crystal & space group & theory & net spin moment [μB/atom] \\
\hline
orthorhombic Sr$_{2}$Cu$_{2}$FeAlO$_{7}$ & Ima2 & r2SCAN+U & 0.0 \\
orthorhombic Cu$_{3}$NiO$_{6}$ & Cmmm & r2SCAN+U & 0.2 \\
orthorhombic V$_{5}$Ru$_{6}$Rh & Immm & DFT-r2SCAN & 0.0 \\
scheelite-type europium orthoniobate & - & DFT-r2SCAN & 1.0 \\
monoclinic Fr$_{4}$Pa$_{3}$Si$_{4}$O$_{17}$ & C2/m & DFT-r2SCAN & 0.0 \\
monoclinic Ba$_{3}$Zn$_{4}$Sn$_{2}$ & C2/m & DFT-r2SCAN & 0.1 \\
tetragonal Ca$_{3}$EuBi$_{2}$O & I4mm & r2SCAN+rVV10 & 0.0 \\
triclinic AgPbH$_{2}$Cl$_{8}$ & P-1 & r2SCAN+rVV10 & 0.0 \\
MnSnSb & Fddd & DFT-r2SCAN & 1.1 \\
monoclinic TiCr$_{2}$P$_{3}$ & Pm & DFT-r2SCAN & 0.0 \\
V2IrPd & Pmmn & DFT-r2SCAN & 0.0 \\
monoclinic RbLiPuO$_{3}$ & P2$_{1}$/m & DFT-r2SCAN & 0.7 \\